DFT results

Q: What does rev-vdW-DF2//r2SCAN+rVV10 give for the reaction Ru(EtCp)(NC4H4) → Ru(EtCp)* + NC4H4* (Ru(EtCp)(NC4H4) = (ethylcyclopentadienyl)(pyrrolyl)ruthenium) at a full inhibitor layer of acetylacetone (enol) (bound by Hacac → C5H7O2* + ½ H2; 3.4 per nm²) on bare TiN(100) (1.78 nm² cell) (remark: not checked against measurements; a surface atom is drawn up, over an unknown barrier; from a constrained structure, not a true saddle; its electronic state is in doubt)?
A: The transition-state energy relative to the separated reactants is 6.31 eV, the ETS − EIS, with the adsorbed state as initial state (IS) is 6.81 eV and the shift of the transition-state energy by the inhibitor, inhibited less uninhibited surface, each at its best site is 6.59 eV.